Computed values

Hg$_{26}$SiCS$_{26}$ (No. 160) by HSEsol → magnetic moment per atom 0.00 Bohr magnetons per atom
Ti$_{16}$Ru$_{15}$Sb (No. 225) by DFT-r2SCAN → magnetic moment per atom 0.00 Bohr magnetons per atom
Ba$_2$Gd$_2$Co$_6$B$_6$Br (No. 38) by DFT-r2SCAN (remark: the magnetic order is undecided) → magnetic moment per atom 0.83 Bohr magnetons per atom
CsHf$_6$GaSi$_9$Te$_2$ (No. 115) by r²SCAN+rVV10 → magnetic moment per atom 0.00 Bohr magnetons per atom
CsSc$_3$Os$_2$Sn (No. 139) by DFT-r2SCAN (remark: the magnetic order is undecided) → magnetic moment per atom 0.04 Bohr magnetons per atom
Sc2Al2Te5 (P63/mmc) by r²SCAN+D4 → magnetic moment per atom 0.00 Bohr magnetons per atom
Sb$_2$SiO$_5$ (No. 15) by DFT-HSE06 → magnetic moment per atom 0.00 Bohr magnetons per atom
Cr4Co2IrPt (Pmmn) by DFT (LDA) → magnetic moment per atom 0.00 Bohr magnetons per atom
CaSc2O4 (Fd-3m) by DFT-r2SCAN → magnetic moment per atom 0.00 Bohr magnetons per atom
Ba$_4$Ta$_2$O$_9$ (No. 150) by DFT-r2SCAN → magnetic moment per atom 0.00 Bohr magnetons per atom
Sc2HfTiIr4 (Pm) by DFT-r2SCAN → magnetic moment per atom 0.00 Bohr magnetons per atom
Ti$_6$Ru$_7$Al (No. 148) by DFT-r2SCAN → magnetic moment per atom 0.00 Bohr magnetons per atom
FeIn2GaO6 (R3) by r²SCANh → magnetic moment per atom 0.00 Bohr magnetons per atom
Y$_6$Zr$_6$N$_{11}$ (No. 12) by DFT-r2SCAN → magnetic moment per atom 0.00 Bohr magnetons per atom
In$_2$SbSe$_2$ (No. 166) by r²SCAN+rVV10 → magnetic moment per atom 0.00 Bohr magnetons per atom
ScRhIr2Au2 (C2/m) by DFT-r2SCAN → magnetic moment per atom 0.00 Bohr magnetons per atom
CdSb$_2$O$_6$ (No. 62) by r²SCAN+rVV10 → magnetic moment per atom 0.00 Bohr magnetons per atom
BeZrI6 (Cm) by DFT-r2SCAN → magnetic moment per atom 0.00 Bohr magnetons per atom
BaRhCu (No. 74) by r²SCAN+rVV10 → magnetic moment per atom 0.00 Bohr magnetons per atom
Ti15SiO32 (I-4m2) by r²SCAN+U → magnetic moment per atom 0.00 Bohr magnetons per atom
ScCrO$_3$ (No. 161) by DFT-HSE06 → magnetic moment per atom 0.00 Bohr magnetons per atom
Ru$_4$Al$_3$Ge (No. 47) by DFT-r2SCAN → magnetic moment per atom 0.00 Bohr magnetons per atom
Ba$_2$RhO$_4$ (No. 139) by DFT-r2SCAN (remark: the magnetic order is undecided) → magnetic moment per atom 0.16 Bohr magnetons per atom
HgZn$_3$Se$_2$S$_2$ (No. 5) by DFT-r2SCAN → magnetic moment per atom 0.00 Bohr magnetons per atom
CuGa5Se4 (I-4) by r²SCAN+rVV10 → magnetic moment per atom 0.00 Bohr magnetons per atom
NbPd$_3$Te (No. 59) by DFT-r2SCAN → magnetic moment per atom 0.00 Bohr magnetons per atom
Ca2PtO4 (P-62m) by DFT-r2SCAN → magnetic moment per atom 0.00 Bohr magnetons per atom
Ra$_2$GeO$_4$ (No. 12) by DFT-r2SCAN → magnetic moment per atom 0.00 Bohr magnetons per atom
TlInCl$_2$ (No. 225) by r²SCAN+rVV10 → magnetic moment per atom 0.00 Bohr magnetons per atom
Ni$_5$Rh$_2$Ga (No. 123) by DFT-r2SCAN → magnetic moment per atom 0.64 Bohr magnetons per atom
Ag$_{16}$Hg$_7$AlRuSi$_7$O$_{32}$ (No. 35) by DFT-r2SCAN (remark: the magnetic order is undecided) → magnetic moment per atom 0.05 Bohr magnetons per atom
LiMn$_4$(PO$_4$)$_3$ (No. 62) by r²SCAN+U → magnetic moment per atom 0.00 Bohr magnetons per atom